First-principles data

| formula | case | functional | on-site IFC of Fe (softest axis) [eV/Å²] | Fe self-force constant in the principal direction of intermediate stiffness [eV/Å²] | largest eigenvalue of the on-site force-constant matrix of Fe [eV/Å²] |
|---|---|---|---|---|---|
| monoclinic hafnium oxide | Fe_Hf, net charge: -2, number of unpaired electrons: 4 | DFT-r2SCAN | 6.3 | 9.4 | 9.7 |